DFT results

crystal  theory  remark  result
Co$_{2}$AlSi$_{2}$(11$\bar{2}$0)/Na$_{2}$S(110) interface, coincidence cell 3  r2SCAN+rVV10  -  shortest interfacial contact distance 2.49 Å; interfacial dipole 2.42 eV
Ni$_{5}$Ge$_{3}$(001)/AlP(110)  r2SCAN+rVV10 with HSE06 band edges  this method failed a lab check: a barrier's change between two metals on one substrate  Schottky barrier to the conduction band 0.822 eV; Schottky barrier to the valence band 1.44 eV
Fm-3m Ag(110) on Fm-3m Rb2PtCl6(110)  r2SCAN+rVV10  this method failed a lab check: work of separation  work of interfacial separation 0.664 J/m²
Sc$_{3}$Si$_{5}$/Si(001)  r2SCAN with HSE06 band edges  -  Schottky barrier to the conduction band 0.0431 eV; Schottky barrier to the valence band 1.08 eV
Sn(100) on ZrO2(111) (baddeleyite structure)  r2SCAN+rVV10 with HSE06 band edges  -  Schottky barrier to the conduction band 1.23 eV
YGe(001)/InPO$_{4}$(011) interface  r2SCAN+rVV10  this method failed a lab check: work of separation  work of interfacial separation 1.79 J/m²
P63/mmc Co(10-10) on C2/m As2Te3(100)  r2SCAN+rVV10  this method failed a lab check: work of separation  work of interfacial separation 1.92 J/m²
NaCl(100)/Nd$_{2}$O$_{2}$S(01$\bar{1}$1) heterojunction  r2SCAN+rVV10 with HSE06 band edges  4f levels left out  VBM of NaCl relative to Nd$_{2}$O$_{2}$S -1.96 eV; CBM of NaCl relative to Nd$_{2}$O$_{2}$S 0.832 eV
Ag$_{2}$F(01$\bar{1}$1)/HfSe$_{3}$(001) interface  r2SCAN+rVV10  this method failed a lab check: work of separation  work of interfacial separation 0.787 J/m²
LaPd$_{3}$(110)/cubic La$_{2}$O$_{3}$(110)  r2SCAN+rVV10 with HSE06 band edges  this method failed a lab check: a barrier's change between two metals on one substrate  Schottky barrier to the conduction band 0.868 eV; Schottky barrier to the valence band 4.04 eV
F-43m ZnTe(110) on Fm-3m Cs2SnCl6(110)  r2SCAN+rVV10  -  work of interfacial separation 0.115 J/m²; shortest interfacial contact distance 3.53 Å; interfacial dipole -0.0407 eV
Hf$_{5}$Te$_{4}$(110)/bcc W(110) interface  r2SCAN+rVV10  -  work of interfacial separation 2.51 J/m²; shortest interfacial contact distance 2.78 Å; Φ(Hf$_{5}$Te$_{4}$) − Φ(W) -1.46 eV